Computed values

orthorhombic LaZn2HgSi in Fmm2; AM05 (remark: doubtful: it includes the strain energy of another functional's geometry); mixing enthalpy with respect to I4mm LaZn3Si and I4mm LaHg3Si -16.48 meV/atom